{"formula": "Hf2V3Mn", "sg": "R-3m", "xc": "HSE06", "remark": "without LO-TO splitting", "highest phonon wavenumber at q = 0 (without LO–TO splitting) [cm-1]": 306}
{"formula": "Li2TaBiO6", "sg": "R3", "xc": "PBEsol", "remark": "without LO-TO splitting", "highest phonon wavenumber at q = 0 (without LO–TO splitting) [cm-1]": 770}
{"formula": "LaTiAs", "sg": "P4/nmm", "xc": "PET-MAD-S 1.6 (machine-learned potential)", "remark": "without LO-TO splitting", "highest phonon wavenumber at q = 0 (without LO–TO splitting) [cm-1]": 265}
{"formula": "Cd2Zn3S3Se2", "sg": "Imm2", "case": "(010) in-plane biaxial strain of +2%", "xc": "r2SCAN", "remark": "without LO-TO splitting", "highest phonon wavenumber at q = 0 (without LO–TO splitting) [cm-1]": 302}
{"formula": "Ca2Rh3As", "sg": "R-3m", "xc": "SevenNet-l3i5 (machine-learned potential)", "remark": "without LO-TO splitting", "highest phonon wavenumber at q = 0 (without LO–TO splitting) [cm-1]": 228}
{"formula": "VSn2S5Se", "sg": "P3m1", "xc": "r2SCAN+D3(BJ)", "remark": "without LO-TO splitting", "highest phonon wavenumber at q = 0 (without LO–TO splitting) [cm-1]": 379}
{"formula": "ScIn2Al", "sg": "P4/mmm", "case": "in the unit cell of YIn2Al", "xc": "PET-OMAD-S (machine-learned potential)", "remark": "without LO-TO splitting", "highest phonon wavenumber at q = 0 (without LO–TO splitting) [cm-1]": 197}
{"formula": "SnBr2I2", "sg": "C2/c", "case": "under 1.5 GPa pressure", "xc": "LDA", "remark": "without LO-TO splitting", "highest phonon wavenumber at q = 0 (without LO–TO splitting) [cm-1]": 250}
{"formula": "Li2In2Se3Te", "sg": "C2", "xc": "r2SCAN+D3(BJ)-ATM", "remark": "without LO-TO splitting", "highest phonon wavenumber at q = 0 (without LO–TO splitting) [cm-1]": 351}
{"formula": "Ga5BP6", "sg": "Pmm2", "xc": "r2SCAN", "remark": "without LO-TO splitting", "highest phonon wavenumber at q = 0 (without LO–TO splitting) [cm-1]": 663}
{"formula": "AgCuGa2O4", "sg": "P-6m2", "case": "(0001) in-plane biaxial strain of -2.4%", "xc": "PBEsol", "remark": "without LO-TO splitting", "highest phonon wavenumber at q = 0 (without LO–TO splitting) [cm-1]": 735}
{"formula": "L10 VPt", "case": "(001) in-plane biaxial strain of +1%", "xc": "HSE06", "remark": "without LO-TO splitting", "highest phonon wavenumber at q = 0 (without LO–TO splitting) [cm-1]": 238}